Calculated properties

DFT-HSE06 run on ordered PbSnSe0.75Te1.25 (Cm, no. 8), neutral vacancy on the Pb sublattice (site 1 of 3), 32-atom cell finished: theoretical largest gap near E_F = 0.414 eV, theoretical energy of the lowest unoccupied state relative to the highest occupied state = 0.126 eV
DFT-r2SCAN run on KLi2Au3P2 (R-3m, no. 166) finished: electron effective mass m* = 0.25 mₑ
DFT-HSE06 run on MgZr9In2 (P4/mmm, no. 123) finished: D(E) averaged from about 0.4 eV below to about 0.4 eV above E_F = 0.745 states/eV per atom
HSEsol run on AuBi (P6_3/mmc, no. 194), (10-10) facet, 7.9 Å film (remark: doubtful: it includes the strain energy of another functional's geometry) finished: surface energy = 0.46 J m⁻²
r2SCAN+SOC run on FeAl5 (I4/mcm), In substituting for Al (2-fold site), 1 in 40 finished: substitution energy E_sub = 0.99 eV
r2SCAN+rVV10 run on SrGeF6 (Fm-3m) finished: electron effective mass m* = 0.63 mₑ
r2SCAN+SOC run on TiVWSi6 (P2, no. 3), neutral vacancy on the Ti sublattice, 36-atom cell finished: D(E) averaged from about 0.4 eV below to about 0.4 eV above E_F = 0.315 states/eV per atom
M06-SX run on ordered W0.25Mo0.75Se2 (P-6m2, no. 187) finished: theoretical largest gap near E_F = 1.506 eV, theoretical energy of the lowest unoccupied state relative to the highest occupied state = 1.506 eV
DFT-HSE06 run on ordered Hf0.25Zr0.25Ti1.5Mn (I4/mmm, no. 139) finished: average volume per atom = 15.4 Å³ per atom
WC run on Ba2SrGe6 (Immm, no. 71) finished: D(E) averaged from about 0.4 eV below to about 0.4 eV above E_F = 0.319 states/eV per atom
PET-OMat-S (machine-learned potential) run on Ni6ZnGa8 (R-3, no. 148), neutral vacancy on the Ga sublattice (6-fold site), 30-atom cell, from the pure elements finished: defect formation energy = 1.91 eV
DFT-HSE06 run on FePt2Au (R-3m), (11-20) surface, 8.3 Å film finished: magnetization M = 1.03 μB per atom
WC run on HfCuSn (I4/mmm) finished: D(E) averaged from about 0.4 eV below to about 0.4 eV above E_F = 0.379 states/eV per atom
SevenNet-0 (machine-learned potential) run on Ti3Sn (Pm-3m, no. 221), substitutional Zr on the Sn site, 1 in 8 finished: substitution energy E_sub = 1.94 eV
rev-vdW-DF2 run on Ca3Pd2 (R-3, no. 148), neutral vacancy on the Ca sublattice (4-fold site), 30-atom cell, Ca-rich (remark: doubtful: it includes the strain energy of another functional's geometry) finished: defect formation energy = 2.26 eV
DFT-PBEsol run on calcium peroxide, film with its surfaces parallel to the (001) planes, about 14 Å thick, with Sr for the outermost Ca finished: avg. NN distance r_NN = 1.780 Å, thickness between the outermost atoms = 11.49 Å, distance from a substituted site to the nearest host atom in the film = 2.401 Å